mu-Nb6Fe7 (R-3m), (0001) surface by DFT-r2SCAN -> adsorption energy of H by r2SCAN -0.94 eV, adsorption energy of OH by r2SCAN -1.95 eV, adsorption energy of H less that of OH by r2SCAN 1.01 eV
ν-DyBO3 (P-1) by DFT-r2SCAN (remark: 4f moments left out) -> magnetic moment 0.00 μB/atom